Simulation summary

In$_3$As$_2$Sb in P3m1, -0.75% uniaxial strain along [11-20]; PBEsol; mean transverse strain ε$_{trans}$ 0.248 %
lead zirconium oxide (PbZrO$_3$) in Pm-3m, at 20 GPa; LDA; computed minimum vertical band gap 2.322 eV
nickelskutterudite (NiAs$_3$); PBE (remark: without LO-TO splitting); highest Γ-point phonon frequency 257 cm-1
Cu$_6$SeS$_5$ in Cm; rSCAN; electronic DOS in a window of about ±0.4 eV centered on the Fermi energy 0.337 states/eV per atom
gallium telluride (GaTe), nanosheet; HSE06@PBE; E$_{vac}$ − E$_{CBM}$ 3.6 eV
GeBi$_2$Se$_2$Te$_2$ in R-3m; WC; electronic DOS in a window of about ±0.2 eV centered on the Fermi energy 0.410 states/eV per atom
Pb4S2SeTe in Cmmm; PBEsol; V/N 28 Å^3/atom
PtGeSb$_2$Te$_5$ in P3m1, +0.75% biaxial strain in the (0001) plane; LDA; electronic DOS in a window of about ±0.2 eV centered on the Fermi energy 0.677 states/eV per atom
ordered In$_{0.5}$Ga$_{0.5}$As in P3m1; HSE06; computed band gap E$_g$ 0.2 eV; vs measured: In0.5Ga0.5As (alloy, F-43m): band gap 0.72 eV (polycrystal, 300 K, direct, n = 5e16 to 2.5e18 cm-3, photoconductivity)
titanium bromide (TiBr$_2$), nanosheet; r2SCAN+rVV10; CBM effective mass 1.18 m_0
Cu$_3$Al$_5$ intermetallic in Pm, -2.4% biaxial strain in the (001) plane; EAM (force field); strain energy E$_s$ 18.29 meV atom⁻¹; average in-plane stress (σ$_{xx}$ + σ$_{yy}$)/2 (tensile > 0) -9.412 GPa
GaInSb2 in Cm; PET-MAD-S 1.6 (machine-learned potential); V/N 26 Å^3/atom